Simulation summary

We ran RPBE//rev-vdW-DF2 on atomic I adsorbed on Ru(0001) precovered with 1.3 dmpd per nm² (1.59 nm² cell, dmpd: 2,4-dimethylpentadienyl) (remark: the same calculation in rev-vdW-DF2 missed its lab check on clean surfaces; the clean surface's cell may differ in width) and found that its coverage-induced change in adsorption energy from the clean surface (positive if weaker) is 0.07 eV.
When MoCl4 adsorbed on Mo(110) precovered with 14.3 Al per nm² (1.12 nm² cell) is calculated with optB88-vdW//rev-vdW-DF2 (remark: the same calculation in rev-vdW-DF2 missed its lab check on clean surfaces; it may split as it lands; an adsorbed state may be short-lived), the coverage-induced change in adsorption energy from the clean surface (positive if weaker) is 2.09 eV.
We ran rev-vdW-DF2 on HCOO adsorbed on Rh(111) precovered with 1.9 acac per nm² (1.57 nm² cell, acac: acetylacetonate) (remark: this method missed its lab check on clean surfaces; the clean surface's cell may differ in width) and found that its coverage-induced change in adsorption energy from the clean surface (positive if weaker) is -0.10 eV.
When IrF$_6$ adsorbed on the Ir(211) surface precovered with 5.5 × 10^14 H atoms/cm² (1.09 nm² cell) is calculated with RPBE//rev-vdW-DF2 (remark: the same calculation in rev-vdW-DF2 missed its lab check on clean surfaces; an adsorbed state may be short-lived; it binds differently on the clean surface), the coverage-induced change in adsorption energy from the clean surface (positive if weaker) is 0.90 eV.
When SiH$_3$* on Si-terminated C54-TiSi$_2$(111) with 1.7 preadsorbed C$_6$H$_6$* per nm² (1.82 nm² cell) is calculated with optB88-vdW//rev-vdW-DF2 (remark: the same calculation in rev-vdW-DF2 missed its lab check on clean surfaces; the clean surface's cell may differ in width), the coverage-induced change in adsorption energy from the clean surface (positive if weaker) is -0.08 eV.
When acac adsorbed on Al-terminated θ-CuAl2(001) precovered with 10.9 Al per nm² (1.83 nm² cell, acac: acetylacetonate) is calculated with rev-vdW-DF2 (remark: this method missed its lab check on clean surfaces; the surface itself rearranges; the layer rearranges into a higher form than its reference, and a lower one may exist; the clean surface's cell may differ in width), the coverage-induced change in adsorption energy from the clean surface (positive if weaker) is 0.41 eV.
When H2 adsorbed on Al/Rh-terminated RhAl(110) precovered with 8.9 CH3 per nm² (1.01 nm² cell) is calculated with rev-vdW-DF2 (remark: this method missed its lab check on clean surfaces; it may split as it lands; it binds differently on the clean surface), the coverage-induced change in adsorption energy from the clean surface (positive if weaker) is 0.45 eV.
When Co(acac)2 adsorbed on Si-terminated CoSi2(111) precovered with 2.7 acac per nm² (1.49 nm² cell, acac: acetylacetonate) is calculated with optB88-vdW//rev-vdW-DF2 (remark: the same calculation in rev-vdW-DF2 missed its lab check on clean surfaces; an adsorbed state may be short-lived; the search may have missed a lower arrangement of the layer; it binds differently on the clean surface), the coverage-induced change in adsorption energy from the clean surface (positive if weaker) is 0.75 eV.
We ran optB88-vdW//rev-vdW-DF2 on NbBr$_5$ on the Si-terminated (10-12) surface of NbSi$_2$ precovered with 7.8 Cl/nm² (1.53 nm² cell) (remark: the same calculation in rev-vdW-DF2 missed its lab check on clean surfaces; the surface itself rearranges; an adsorbed state may be short-lived; it may split as it lands; the layer has a lower arrangement that the search missed; it binds differently on the clean surface) and found that its coverage-induced change in adsorption energy from the clean surface (positive if weaker) is 2.05 eV.
When RuCl₂(CO)₃ adsorbed on the CH₃-precovered Al-terminated RuAl(100) surface (5.6 CH₃/nm²) (1.07 nm² cell) is calculated with rev-vdW-DF2 (remark: this method missed its lab check on clean surfaces; the layer rearranges into a higher form than its reference, and a lower one may exist; an adsorbed state may be short-lived; it may split as it lands; it binds differently on the clean surface), the coverage-induced change in adsorption energy from the clean surface (positive if weaker) is 1.72 eV.
We ran RPBE//rev-vdW-DF2 on Al(CH3CH(CH2)CH3)3 adsorbed on Al/Sc-terminated Al3Sc(111) precovered with 2.0 (MeCp) per nm² (2.03 nm² cell) (remark: the same calculation in rev-vdW-DF2 missed its lab check on clean surfaces; it binds differently on the clean surface) and found that its coverage-induced change in adsorption energy from the clean surface (positive if weaker) is 1.27 eV.
We ran r2SCAN+rVV10//rev-vdW-DF2 on SiH3SiHSiH3 adsorbed on Si-terminated tetragonal MoSi2(112) precovered with 3.6 (Cp) per nm² (1.65 nm² cell) (remark: the same calculation in rev-vdW-DF2 missed its lab check on clean surfaces; the layer rearranges into a higher form than its reference, and a lower one may exist; the search may have missed a lower arrangement of the layer; the clean surface's cell may differ in width) and found that its coverage-induced change in adsorption energy from the clean surface (positive if weaker) is 1.39 eV.